| formula | symmetry | system | theory | remark | result |
|---|---|---|---|---|---|
| PtGeO3 | Cc, monoclinic | - | RPBE | doubtful: it includes the strain energy of another functional's geometry | E_f -0.6 eV per atom |
| Mn-Zn-Al compound Mn2ZnAl | P4/mmm, tetragonal | - | LDA | - | net magnetic moment μ 1.3 μ_B/atom |
| W3Au5 | Im-3m | - | r²SCAN | doubtful: the cell is unstable against strain in DFT | elastic stiffness constant C11 191.7 GPa; elastic stiffness constant C12 241.3 GPa; elastic stiffness constant C44 100.4 GPa |
| Ge3H | - | ultrathin sheet, Br substituted for the outermost H atoms | HSE | - | calculated band gap 1.0 eV |